Calculated properties

[r²SCAN] CuSbSe (space group Pnma, No. 62): magnetization M = 0.00 μ_B/atom
[r2SCANh] ordered In0.75Al0.25P (space group P-43m, No. 215): magnetization M = 0.00 μ_B/atom
[r²SCAN] yttrium bismuth vanadium oxide Y16Bi15VO48 (space group P1, No. 1) (remark: the magnetic order is undecided): magnetization M = 0.03 μ_B/atom
[PBE0] ordered PbGe0.875Si0.125F6 (space group P-1, No. 2): magnetization M = 0.00 μ_B/atom
[r²SCAN] Au-Bi compound AuBi2 (space group C2/c, No. 15): magnetization M = 0.00 μ_B/atom
[r2SCANh] NaAg7Hf4(PO4)8 (space group P1, No. 1): magnetization M = 0.00 μ_B/atom
[r²SCAN] Ba-In compound Ba2In (space group Pnma, No. 62) (remark: the magnetic order is undecided): magnetization M = 0.17 μ_B/atom
[r2SCAN+U] lithium manganese chromium oxide Li3MnCr2O6 (space group P-1, No. 2): magnetization M = 0.00 μ_B/atom
[r2SCAN+rVV10] silver tin telluride Ag3SnTe4 (space group I-42m, No. 121): magnetization M = 0.00 μ_B/atom
[GGA-PBEsol] TlCu4S3 (space group P4/mmm): magnetization M = 0.00 μ_B/atom
[r2SCAN+U] Li9V5Si2O16 (space group P-1, No. 2): magnetization M = 0.00 μ_B/atom
[r²SCAN] calcium lanthanum scandium silicide CaLaScSi2 (space group P4/mbm, No. 127): magnetization M = 0.00 μ_B/atom
[GGA-PBEsol] Y-Sn compound YSn2 (space group Cmcm, No. 63): magnetization M = 0.00 μ_B/atom
[HSE] calcium tantalum oxide Ca3TaO6 (space group R-3, No. 148) (remark: the magnetic order is undecided): magnetization M = 0.10 μ_B/atom
[r2SCAN+rVV10] Ag8Hg3PdSn4Se16 (space group Cm, No. 8): magnetization M = 0.00 μ_B/atom
[HSE] AgSbS (space group Pnma): magnetization M = 0.00 μ_B/atom
[r²SCAN] samarium platinum oxide Sm2PtO4 (space group Cmce, No. 64) (remark: 4f moments left out): magnetization M = 0.00 μ_B/atom
[r2SCAN+rVV10] SmTmO3 (space group Pnma) (remark: 4f moments left out): magnetization M = 0.00 μ_B/atom
[r²SCAN] Mg-Pd-In compound Mg6PdIn3 (space group P4/mmm, No. 123): magnetization M = 0.00 μ_B/atom
[GGA-PBEsol] LiBC4N4 (space group P-43m, No. 215): magnetization M = 0.00 μ_B/atom
[r2SCAN+U] sodium manganese oxide Na2MnO3 (space group C2/m, No. 12): magnetization M = 0.00 μ_B/atom
[r²SCAN] Cu-Al compound Cu4Al3 (space group Pm, No. 6): magnetization M = 0.00 μ_B/atom
[r²SCAN] Co5Ir2 (space group C2/m): magnetization M = 1.66 μ_B/atom
[r²SCAN] Ti-Rh-Ag compound Ti4RhAg (space group P4/mmm, No. 123): magnetization M = 0.00 μ_B/atom